Computed values

We ran PBEsol on HSE06 geometries on a Sn-vacancy complex (Sn_Si–V_Si) in Si (charge +1, spin 1/2, about C2h symmetry, nucleus: Si with 3 Si at 2.35 to 2.39 Å and 1 Sn at 2.87 Å, with the most spin, mean of 2 alike) (remark: sensitive to the k-mesh; the isotropic part lacks core polarization) and found that its ²⁹Si isotropic hyperfine coupling constant is -113 MHz and its silicon-29 dipolar hyperfine coupling constant (A∥ − A_iso)/2 is -16.0 MHz.